DFT results

BiCuLa$_2$S$_5$ (Ima2) by r2SCAN+D4 => electron effective mass 0.62 m_e
NaLi3Cl3Br (Pm-3m) by r2SCAN => density 2.487 g/cm³, mean distance to the nearest neighbour 2.678 Å, lattice constant a 5.356 Å, mean distance from Li to its 6 nearest neighbours 2.678 Å, mean distance from Na to its 6 nearest neighbours 2.678 Å
AgKSbCl$_6$ (C2), using the KAgBiCl$_6$ cell parameters by HSE06 (remark: doubtful: the average over energy may be far from the value at the Fermi level itself, and can even change the other way) => density of states within about 0.2 eV of the Fermi level 0.593 states/eV per atom
SrMoIr (P4/nmm) by r2SCAN => calculated band gap 0.0 eV
SbSe$_2$S$_3$F (P1), using the AsSe$_2$S$_3$F cell parameters by rVV10 (remark: without LO-TO splitting) => highest zone-center phonon 403 cm-1
LiAlSe2 (P-4m2) by PBEsol => bulk modulus 42 GPa
CuSr$_2$Si (R3m) by MACE-MPA-0 (machine-learned potential) (remark: without LO-TO splitting) => highest zone-center phonon 187 cm-1
Ti$_2$La$_2$O$_7$ (C2/m) by PBEsol => formation energy -3.4 eV/atom
PdRuV$_6$ (Pm$\bar{3}$) by BEEF-vdW => density of states within about 0.2 eV of the Fermi level 0.936 states/eV per atom
AuGePSe (R3m) by r2SCAN => density 6.913 g/cm³, mean distance to the nearest neighbour 2.291 Å, lattice constant a 3.886 Å, lattice constant c 20.91 Å, mean distance from the Au site to its 4 nearest neighbours 2.558 Å
Sr2CdPbS4 (P2/m) by HSE06 => calculated smallest direct gap 2.957 eV
ZrIn2Zn (I4/mmm) by PBEsol => resistivity at 300 K 29 μΩ cm
B$_6$P (R$\bar{3}$m), at 15 GPa by LDA => electron effective mass 0.37 m_e
Zn$_4$Se$_2$STe (Pm) by PET-OMat-S (machine-learned potential) => elastic Debye temperature 260.3 K
Pt$_2$PdCoN (P4/mmm) by r2SCAN => density 14.36 g/cm³, mean distance to the nearest neighbour 2.148 Å, lattice constant a 4.201 Å, lattice constant c 3.731 Å, mean distance from the Pt site to its 2 nearest neighbours 2.101 Å
W$_3$S$_5$Se (P3m1) by r2SCAN+D3(BJ)-ATM => electron effective mass 0.43 m_e
Ta5Nb3 (P4/mmm) by WC => density of states within about 0.2 eV of the Fermi level 1.403 states/eV per atom
InMnAgTe$_3$ (P1), -1.5% biaxial strain parallel to (100) by HSE06 => magnetic moment 0.0 μB/atom
SrLi$_2$SiO$_4$ (I$\bar{4}$2m) by HISS => calculated band gap 8.0 eV
half-Heusler MgNaP (F$\bar{4}$3m) by rSCAN => calculated smallest direct gap 2.104 eV
PtLa$_2$CaSr (P4/mmm) by r2SCAN => volume 39 Å³/atom
CdZnMg$_2$Te$_4$ (Pm), -2.4% biaxial strain parallel to (001) by PBEsol => energy relative to the unstrained cell 7.051 meV/atom, mean in-plane stress, positive in tension -1.465 GPa
Ga$_3$InTe$_2$Se$_2$ (R3m), +1% biaxial strain in (0001), no Poisson relaxation by rVV10 => energy relative to the unstrained cell 1.554 meV/atom, mean in-plane stress, positive in tension 0.819 GPa
GaInSSe (C2/m) by rVV10 => electron effective mass 0.25 m_e
In$_2$SeBrCl$_3$ (Fmm2) by SCAN+rVV10 => electron effective mass 0.73 m_e
Mo$_2$SiGe (Pmmm) by PET-OMAD-S (machine-learned potential) => shear modulus (Hill average) 61.97 GPa, Young's modulus (Hill average) 168.3 GPa, Poisson's ratio (Hill average) 0.358, longitudinal speed of sound in a polycrystal 5.808 km/s, transverse speed of sound in a polycrystal 2.731 km/s, elastic Debye temperature 374.2 K
Sn$_2$NiCo$_2$ (R3m) by PET-OMat-S (machine-learned potential) (remark: without LO-TO splitting) => highest zone-center phonon 219 cm-1
Cu$_2$NbTaSi$_4$ (P4mm) by PBEsol => volume 14 Å³/atom
tetragonal WO$_3$ (P4/ncc), -1.5% strain applied along the [110] axis by HSE06 => calculated band gap 2.4 eV [experiment: unstrained WO3 (P21/c): band gap = 2.8 eV (approximate)]
BaAgI3 (C2/m) by r2SCAN => electron effective mass 0.35 m_e
HgPbSSe (P3m1) by PBEsol => calculated smallest direct gap 0.874 eV
AlAg$_2$Cu (I4/mmm) by PET-MAD-S 1.6 (machine-learned potential) => lowest optical phonon at the zone centre (negative if imaginary) 84.57 cm⁻¹